DFT results

reduced-density amorphous InGaZnO$_4$ (ρ = 5.53 g cm⁻³), nearest metal to an H on metal at an O vacancy holding one H (charge -1; with two electrons trapped on metals) by LAK ΔSCF on r²SCAN geometries (remark: not checked against measurements; a learned potential made the glass; without the cell's charged background, about 0.2 eV higher per unit of positive charge; some sites may ionize in a larger cell; most sites include a lasting rearrangement of the glass; most sites are probably less stable than at charge +1) => core-level Zn 2p binding-energy shift (relative to its element's mean in the defect-free film, mean over 5 sites where that is Zn) 0.20 eV, core-level Zn 2p binding-energy shift (relative to its element's mean in the defect-free film, lowest of 5 sites where that is Zn) -0.12 eV, core-level Zn 2p binding-energy shift (relative to its element's mean in the defect-free film, highest of 5 sites where that is Zn) 0.44 eV
hcp Ru (11-23)[1-100] symmetric tilt grain boundary containing Mo, 0.83 nm² per solute atom by RPBE (remark: only its sign in r2SCAN was checked against measurements) => Rice-Wang change in the work of separation per solute atom (negative if embrittling) (solute left where the cleavage finds it) 0.29 eV
amorphous multicomponent oxide with In, Ga and Zn cations in a mole ratio of 5:1:3, O atom (neighbours In at 2.13 Å (which has 6 O), In at 2.25 Å (5 O), In at 2.28 Å (6 O), In at 2.30 Å (6 O)), undefected host, quenched structure no. 2 by r²SCAN ΔSCF (remark: not checked against measurements; a learned potential made the glass) => core-level O 1s binding-energy shift (relative to its element's mean in the defect-free film) -0.60 eV
gaseous RhMe(CO), name: carbonyl(methyl)rhodium by ωB97M-V//ωB97X-D3(BJ) (remark: not checked against measurements) => vertical ionization energy 7.81 eV, adiabatic ionization energy 7.66 eV, vertical electron affinity 0.27 eV, adiabatic electron affinity 1.40 eV, anion vertical detachment energy 2.13 eV
reaction Mo((CH3)3CN)2(N(CH3)2)2* + O* → Mo((CH3)3CN)2(CH3NCH2)(N(CH3)2)* + OH* on Mo(111) by r²SCAN+rVV10//rev-vdW-DF2 (remark: this method puts whole depositions too far uphill) => reaction energy (each species adsorbed separately) -0.26 eV
SiH$_2$I$_2$ on the unpassivated (111) face of bixbyite-phase Y$_2$O$_3$, intact molecule, surface coverage 0.52 nm^-2 by RPBE-D3//r²SCAN+rVV10 (remark: not checked against measurements; at best metastable, as a reacted form is lower in r2SCAN+rVV10) => adsorption energy (negative if bound) -0.58 eV
clean (110) surface of tungsten, tetrakis(dimethylamido)zirconium adsorbed on a full inhibitor layer of aniline (bound by aniline → C6H6N* + ½ H2; 2.0 per nm²), 1.48 nm² surface unit cell by r²SCAN+rVV10 (remark: not checked against measurements; its electronic state is in doubt) => molecular adsorption energy (negative if bound) -1.02 eV
hydroxylated monoclinic HfO2(-111), with 2.3 terminal OH and 2.3 bridging OH per nm², Cl atom (in Cl3Si; bonded to Si, and to Hf of the surface; one of 2 alike) of the adsorbed product of the step O-H* + SiCl4 → O-SiCl3* + HCl, coverage 0.76 per nm² by PBEsol ΔSCF on r²SCAN+rVV10 geometries (remark: its lab check passed, but had no case like this; the product may have lower forms) => core-level Cl 2p3/2 binding energy (from the vacuum level of the adsorbate-free surface, calibrated to one measured line) 204.38 eV
TiAlN$_2$ (#141), diffusion of interstitial gold, alloy with ordered site occupancies by PBEsol on r²SCAN geometries (remark: not checked against measurements) => migration barrier (along [100]) 1.71 eV, migration barrier (in all three dimensions) 1.98 eV, solution energy at the highest saddle (against bulk Au) 13.40 eV
single Na impurity atom in low-density glassy SiO$_2$, charge state +1, ground-state site in each structural model, averaged over models by DFT (r2SCAN) (remark: this method missed its lab check; the glass is a bond-switching model) => distance from Na to its nearest atom 2.38 Å
PF + Br⁺ + 2e⁻ channel in the electron ionization of gas-phase PFBr by ωB97M-V//ωB97X-D3(BJ) (remark: not checked against measurements) => thermochemical threshold energy at 0 K 14.57 eV
ferroelectric LiTaO3 (R3c), interstitial Zn by DFT (r2SCAN) => distance from the Zn atom to its nearest neighbour, O (charge +1) 1.99 Å
amorphous Ga$_2$O$_3$ (a-Ga$_2$O$_3$), O atom (bonded to 3 Ga; 2.94 Å from the defect) at an O vacancy (charge 0; the missing O was bonded to 3 Ga; nearest metals Ga at 1.3 Å, Ga at 1.7 Å, Ga at 3.0 Å, Ga at 3.2 Å and Ga at 3.3 Å) by DFT (r2SCAN) (remark: not checked against measurements; a learned potential made the glass; includes a lasting rearrangement of the glass; with the core hole its sign may differ) => initial-state O 1s binding-energy shift (relative to its element's mean in the defect-free film) 0.64 eV, initial-state O 1s binding-energy shift (relative to the same atom without the defect) 0.35 eV
Y2Pd2In (P4/mbm), r2SCAN structure by DFT (r2SCAN) => mean Fermi velocity 5.05 ×10⁵ m/s
gas-phase reaction AlH2I → AlHI + H by RPBE//PBE0-D3(BJ) (remark: not checked against measurements) => reaction enthalpy at 298 K 312.7 kJ/mol
gaseous Hf2I8 in the saturated vapor over solid HfI4, chain structure, space group C2/c, 4 formula units per primitive cell by PBE0-D4//rev-vdW-DF2 (remark: the same calculation in rev-vdW-DF2 missed its lab check on differences between like compounds; melting and decomposition are ignored; the crystal's vibrations may need more k-points) => mole fraction (at the temperature where the vapor pressure is 1 Torr) 9.9e-08